{"compound": "Mg2Hf2Rh3", "space_group": "R-3m, no. 166", "method": "r2SCAN", "Hf-5d N(E_F) per eV per Hf atom": 0.77, "Rh-4d N(E_F) per eV per Rh atom": 0.26}
{"compound": "NiSnTe", "space_group": "Pca21", "method": "r2SCAN", "Ni-3d N(E_F) per eV per Ni atom": 0.20, "Sn-5s N(E_F) per eV per Sn atom": 0.027, "Sn-5p N(E_F) per eV per Sn atom": 0.12, "Te-5s N(E_F) per eV per Te atom": 0.009, "Te-5p N(E_F) per eV per Te atom": 0.23}
{"compound": "Sr2Ta5O9", "space_group": "P4/mmm, no. 123", "method": "r2SCAN", "Sr-4d N(E_F) per eV per Sr atom": 0.023, "Ta-5d N(E_F) per eV per Ta atom": 0.34, "O-2p N(E_F) per eV per O atom": 0.026}
{"compound": "Sr2YIn3", "space_group": "Cmmm, no. 65", "method": "r2SCAN", "Sr-4d N(E_F) per eV per Sr atom": 0.37, "Y-4d N(E_F) per eV per Y atom": 0.64, "In-5s N(E_F) per eV per In atom": 0.049, "In-5p N(E_F) per eV per In atom": 0.42}
{"compound": "Ag3Sn2GeTe6", "space_group": "C2/m, no. 12", "method": "r2SCAN+rVV10", "Ag-4d N(E_F) per eV per Ag atom": 0.066, "Sn-5s N(E_F) per eV per Sn atom": 0.16, "Sn-5p N(E_F) per eV per Sn atom": 0.074, "Ge-4s N(E_F) per eV per Ge atom": 0.16, "Ge-4p N(E_F) per eV per Ge atom": 0.088, "Te-5s N(E_F) per eV per Te atom": 0.010}
{"compound": "YMgSn", "space_group": "Pnma, no. 62", "method": "r2SCAN", "Y-4d N(E_F) per eV per Y atom": 0.99, "Sn-5s N(E_F) per eV per Sn atom": 0.011, "Sn-5p N(E_F) per eV per Sn atom": 0.12}
{"compound": "Hf5Co6Al", "space_group": "Immm, no. 71", "method": "r2SCAN", "Hf-5d N(E_F) per eV per Hf atom": 0.39, "Co-3d N(E_F) per eV per Co atom": 0.15, "Al-3p N(E_F) per eV per Al atom": 0.24}
{"compound": "AgRhO3", "space_group": "Pmma", "method": "r2SCAN", "Ag-4d N(E_F) per eV per Ag atom": 0.34, "Rh-4d N(E_F) per eV per Rh atom": 1.11, "O-2p N(E_F) per eV per O atom": 0.43}
{"compound": "Cu11Ga3", "space_group": "Amm2, no. 38", "method": "r2SCAN", "Cu-3d N(E_F) per eV per Cu atom": 0.11, "Ga-4s N(E_F) per eV per Ga atom": 0.11, "Ga-4p N(E_F) per eV per Ga atom": 0.45}
{"compound": "Pd3AgAu2", "space_group": "Cmmm", "method": "r2SCAN", "Pd-4d N(E_F) per eV per Pd atom": 0.57, "Ag-4d N(E_F) per eV per Ag atom": 0.062, "Au-5d N(E_F) per eV per Au atom": 0.13}
{"compound": "Ca3Pd3Sn8", "space_group": "C2/m, no. 12", "method": "r2SCAN", "Ca-3d N(E_F) per eV per Ca atom": 0.30, "Pd-4d N(E_F) per eV per Pd atom": 0.25, "Sn-5s N(E_F) per eV per Sn atom": 0.096, "Sn-5p N(E_F) per eV per Sn atom": 0.38}
{"compound": "Sr2YZrO6", "space_group": "P21/c", "method": "r2SCAN", "Sr-4d N(E_F) per eV per Sr atom": 0.061, "Y-4d N(E_F) per eV per Y atom": 0.037, "Zr-4d N(E_F) per eV per Zr atom": 0.022, "O-2p N(E_F) per eV per O atom": 1.04}
{"compound": "InSbTe3", "space_group": "P2_1/m, no. 11", "method": "r2SCAN+rVV10", "In-5s N(E_F) per eV per In atom": 0.016, "In-5p N(E_F) per eV per In atom": 0.008, "Sb-5s N(E_F) per eV per Sb atom": 0.055, "Sb-5p N(E_F) per eV per Sb atom": 0.024, "Te-5s N(E_F) per eV per Te atom": 0.001, "Te-5p N(E_F) per eV per Te atom": 0.10}
{"compound": "SrMgCuGe2", "space_group": "I-4m2, no. 119", "method": "r2SCAN", "Sr-4d N(E_F) per eV per Sr atom": 0.18, "Cu-3d N(E_F) per eV per Cu atom": 0.11, "Ge-4s N(E_F) per eV per Ge atom": 0.020, "Ge-4p N(E_F) per eV per Ge atom": 0.36}
{"compound": "Ni4IrZn3", "space_group": "Pmma, no. 51", "method": "r2SCAN", "Ni-3d N(E_F) per eV per Ni atom": 0.87, "Ir-5d N(E_F) per eV per Ir atom": 1.55, "Zn-3d N(E_F) per eV per Zn atom": 0.014}
{"compound": "LaScGe2", "space_group": "Pnma, no. 62", "method": "r2SCAN", "La-5d N(E_F) per eV per La atom": 0.53, "La-4f N(E_F) per eV per La atom": 0.098, "Sc-3d N(E_F) per eV per Sc atom": 1.13, "Ge-4s N(E_F) per eV per Ge atom": 0.019, "Ge-4p N(E_F) per eV per Ge atom": 0.22}
{"compound": "SrNi2P", "space_group": "R-3m, no. 166", "method": "r2SCAN", "Sr-4d N(E_F) per eV per Sr atom": 0.26, "Ni-3d N(E_F) per eV per Ni atom": 0.58, "P-3p N(E_F) per eV per P atom": 0.33}
{"compound": "Ti3TaC", "space_group": "C2/m, no. 12", "method": "r2SCAN", "Ti-3d N(E_F) per eV per Ti atom": 1.23, "Ta-5d N(E_F) per eV per Ta atom": 0.85, "C-2p N(E_F) per eV per C atom": 0.10}
{"compound": "TiNb2Rh9", "space_group": "P4/mmm, no. 123", "method": "r2SCAN", "Ti-3d N(E_F) per eV per Ti atom": 0.35, "Nb-4d N(E_F) per eV per Nb atom": 0.30, "Rh-4d N(E_F) per eV per Rh atom": 0.51}
{"compound": "TaMn3", "space_group": "P3m1, no. 156", "method": "r2SCAN", "Ta-5d N(E_F) per eV per Ta atom": 0.69, "Mn-3d N(E_F) per eV per Mn atom": 0.49}
{"compound": "Ti8GaGe2", "space_group": "C2/m, no. 12", "method": "r2SCAN", "Ti-3d N(E_F) per eV per Ti atom": 0.65, "Ga-4s N(E_F) per eV per Ga atom": 0.005, "Ga-4p N(E_F) per eV per Ga atom": 0.089, "Ge-4s N(E_F) per eV per Ge atom": 0.009, "Ge-4p N(E_F) per eV per Ge atom": 0.10}
{"compound": "Ag2In3Sn4", "space_group": "C2/m, no. 12", "method": "r2SCAN", "Ag-4d N(E_F) per eV per Ag atom": 0.059, "In-5s N(E_F) per eV per In atom": 0.14, "In-5p N(E_F) per eV per In atom": 0.29, "Sn-5s N(E_F) per eV per Sn atom": 0.074, "Sn-5p N(E_F) per eV per Sn atom": 0.50}
{"compound": "BaMg5Sn2", "space_group": "Immm, no. 71", "method": "r2SCAN", "Ba-5d N(E_F) per eV per Ba atom": 0.42, "Sn-5s N(E_F) per eV per Sn atom": 0.026, "Sn-5p N(E_F) per eV per Sn atom": 0.24}
{"compound": "Ni3Pt3Sn2", "space_group": "Pmmm", "method": "r2SCAN", "Ni-3d N(E_F) per eV per Ni atom": 0.57, "Pt-5d N(E_F) per eV per Pt atom": 0.25, "Sn-5s N(E_F) per eV per Sn atom": 0.002, "Sn-5p N(E_F) per eV per Sn atom": 0.066}